First-principles data

Ti3TaSn2 (P-3m1) by PBEsol → ρ(300 K) 70.8 μΩ cm
hexagonal nickel boride NiB (P63/mmc, #194) by r2SCAN → ρ(300 K) 16.2 μΩ cm; vs experiment: NiB (Cmcm): resistivity = 50 μΩ cm (298 K)
tetragonal BCo2GeLu (I4mm, #107) by r2SCAN → ρ(300 K) 13.1 μΩ cm
trigonal Sc-Cu-Ga compound Sc2CuGa3 (P3m1, #156), lattice parameters set to Sc2AuGa3 values by PBEsol → ρ(300 K) 23.4 μΩ cm
hexagonal Al3CuNiPdZr3 (P-6, #174) by r2SCAN → ρ(300 K) 64.3 μΩ cm
NiCuAl2 (R3m) by PBEsol → ρ(300 K) 8.7 μΩ cm
orthorhombic vanadium tungsten molybdenum silicide VWMo2Si8 (Pmmm, #47) by PBEsol → ρ(300 K) 26.6 μΩ cm
rhombohedral copper selenide Cu3Se2 (R32, #155) by PBEsol → ρ(300 K) 89.1 μΩ cm
PtZnAg2 (P-6m2) by r2SCAN → ρ(300 K) 5.6 μΩ cm
orthorhombic titanium iridium silicide Ti2IrSi5 (C222, #21) by r2SCAN → ρ(300 K) 98.7 μΩ cm
rhombohedral Mo-Rh compound Mo4Rh (R-3m, #166) by PBEsol → ρ(300 K) 38.7 μΩ cm
ZrIr2Pd (P4/mmm) by PBEsol → ρ(300 K) 10.5 μΩ cm
orthorhombic Ti-Mo compound TiMo3 (Immm, #71) by r2SCAN → ρ(300 K) 8.9 μΩ cm
hexagonal magnesium iridium rhodium silicide Mg3Ir2RhSi3 (P-62m, #189) by r2SCAN (remark: doubtful) → ρ(300 K) 42.2 μΩ cm
hexagonal cadmium titanium tin carbide CdTi4SnC2 (P-6m2, #187) by r2SCAN → ρ(300 K) 16.9 μΩ cm
Hf2CS (R-3m) by r2SCAN → ρ(300 K) 34.9 μΩ cm
SiP (I4mm) by r2SCAN → ρ(300 K) 4.7 μΩ cm
trigonal Mg-Ag-Pd compound Mg6Ag2Pd (P-3m1, #164) by r2SCAN → ρ(300 K) 5.3 μΩ cm
HfCoP (P-62m) by PBEsol (remark: doubtful) → ρ(300 K) 115.1 μΩ cm
tetragonal Pt-Ir-Cu-Al compound PtIr2CuAl4 (P4mm, #99) by r2SCAN → ρ(300 K) 17.4 μΩ cm
tetragonal barium platinum zinc germanide BaPtZn2Ge (I4mm, #107) by r2SCAN → ρ(300 K) 25.0 μΩ cm
CInTi2 MAX phase, (10-10) in-plane biaxial strain of +1.2% by PBEsol → ρ(300 K) 12.3 μΩ cm; vs experiment: unstrained CInTi2 (P63/mmc): resistivity = 20 μΩ cm (300 K)
tetragonal Ti-V-W compound TiV5W2 (I4/mmm, #139) by r2SCAN → ρ(300 K) 22.0 μΩ cm
TaAu (Cmme) by r2SCAN → ρ(300 K) 16.6 μΩ cm
rhombohedral Pt-Ru compound PtRu (R-3m, #166), lattice parameters set to PtCu values by r2SCAN → ρ(300 K) 9.0 μΩ cm
orthorhombic Ta-Nb-W-Mo compound TaNb2W2Mo (Cmmm, #65) by r2SCAN → ρ(300 K) 7.2 μΩ cm
tetragonal La-Ag-Al compound LaAgAl6 (P4/mmm, #123), lattice parameters set to SrAgAl6 values by r2SCAN → ρ(300 K) 33.2 μΩ cm
orthorhombic Sr-Ba-Al compound SrBaAl2 (Amm2, #38) by PBEsol → ρ(300 K) 103.8 μΩ cm
orthorhombic Ti-Ag-Al compound Ti2AgAl3 (Cmmm, #65) by PBEsol → ρ(300 K) 19.5 μΩ cm
IrCuAl4 (C2/m) by PBEsol → ρ(300 K) 19.3 μΩ cm
Sc3Ir2In3 (P-62m), on the lattice of Ti3Ir2In3 by r2SCAN → ρ(300 K) 22.3 μΩ cm
tetragonal Ta-Mo-W compound TaMo2W3 (P4/mmm, #123), lattice parameters set to TaNb2W3 values by PBEsol → ρ(300 K) 6.1 μΩ cm